Calculated properties

Task: estimate the HSE12 result for HfW$_3$Se$_5$Te$_3$ (space group P3m1).
Answer: computed bandgap energy 0.00 eV

Task: estimate the r2SCAN meta-GGA result for Ni$_4$Au$_2$CuAgPb$_8$ (space group C2/m) (at 2 gigapascals).
Answer: length of lattice vector a 10.60 angstrom, cell length b 8.531 angstrom, c-axis length 9.044 angstrom, mass density 12.30 g/cm3, mean nearest-neighbour distance 2.650 angstrom and shortest Pb–neighbor distance in the first coordination shell 2.629 angstrom

Task: estimate the rVV10 result for TaNbS4 (space group P-3m1) (+2% biaxial strain in the (0001) plane).
Answer: V/N 20.4 Å³ per atom

Q: What does B1WC give for Au$_3$Cu$_3$P$_2$S$_8$ (space group P1)?
A: The computed lowest direct band-gap energy E$_{dir}$ is 2.691 eV.

Q: What does revTPSS give for C$_{18}$H$_8$Se$_4$ (space group P2$_1$/c) (remark: doubtful: it includes the strain energy of another functional's geometry)?
A: The heat of formation is 0.11 eV per atom.

Q: What does r2SCAN meta-GGA give for Sr$_3$Ta$_2$O$_8$ (space group R-3m) (-2% uniaxial strain parallel to [1-100]) (remark: doubtful: the cells may differ in a second way, such as a distortion that only some of them made, so their differences needn't come from the stated change)?
A: The m$_e$* is 0.44 m_e.

Task: estimate the HISS result for NbZr2Ru4Ge2Si2 (space group Immm).
Answer: D(E) averaged from about 0.4 eV below to about 0.4 eV above E$_F$ 0.286 states/eV per atom

Task: estimate the DFT (PBEsol) result for cubic perovskite cesium lead trifluoride.
Answer: computed lowest direct band-gap energy E$_{dir}$ 2.597 eV

Q: What does DFT (PBEsol) give for CoAgCu$_3$ (space group R3m) (-1% isotropic strain within the (0001) plane)?
A: The magnetic moment per atom is 0.30 μB per atom.

Task: estimate the HSE06 hybrid DFT result for 87R-carborundum (+0.8% isotropic strain within the (0001) plane).
Answer: computed lowest direct band-gap energy E$_{dir}$ 4.099 eV, E$_{strain}$ 2.546 meV per atom and average in-plane stress (tensile positive) 4.881 GPa
As measured, unstrained SiC (cubic, F-43m) has a smallest direct gap of 6.0 eV (300 K).

Q: What does PET-OMAD-S (machine-learned potential) give for Ta3AgAu (space group Fmm2) (Fmm2 order)?
A: The heat of formation is -0.04 eV per atom.

Task: estimate the r2SCAN meta-GGA result for B$_2$PSb (space group I-42d).
Answer: heat of formation -0.02 eV per atom